r²SCAN run on vanadium ruthenium beryllium arsenide (V2Ru4BeAs) (space group P4/mmm, #123) finished: net magnetic moment = 0.00 μB per atom
HSE06 run on silver erbium selenide (AgErSe2) (space group P212121, #19) (remark: 4f levels left out) finished: theoretical band gap = 2.01 eV